HSE06 hybrid DFT run on vysotskite (PdS), uniaxial strain ∥ [100]: +2.4%, transverse dimensions constant finished: theoretical smallest direct gap = 1.058 eV, energy relative to the unstrained cell = 5.256 meV/atom, uniaxial stress, positive in tension = 4.167 GPa [lab value: unstrained PdS (P42/m): band gap 1.6 eV]
DFT (PBEsol) run on triclinic C2H5N11O2 (space group P-1, No. 2) finished: theoretical smallest direct gap = 2.012 eV